Formula  Space group  Case  Theory  Remark  Result
amorphous SiO$_{2}$ with 4.1×10¹⁴ OH/cm²  -  Si2Cl6 adsorbed on a full inhibitor layer of (dimethylamino)trimethylsilane (bound by SiMe3(NMe2) + H* → SiC3H9* + C2H7N; 2.8 per nm²), less one molecule per cell,, A = 1.45 nm², P = 10 Pa  transition-state theory on optB88-vdW//r2SCAN+rVV10  not checked against measurements; one patch of a glass that a learned potential made; the slab has a lower form; with estimated vibrations  log10(equilibrium coverage) of the molecularly adsorbed species at 400 °C, as a fraction of sites and with reactions neglected -7.8
InGaZnO$_{4}$  No. 10  zinc vacancy, Ga and Zn ordered in rows, charge -1, spin 1/2, about Cs symmetry, nucleus: Zn with 4 O at 1.96 to 2.02 Å, 4.39 Å from the atom with the most spin  DD-PBE0 on HSE06 geometries  this charge is never the stable one  quadrupole coupling constant of ⁶⁷Zn 6.34 MHz; ∫(ρ↑ − ρ↓) dV over the atom's Voronoi cell 0.002 electrons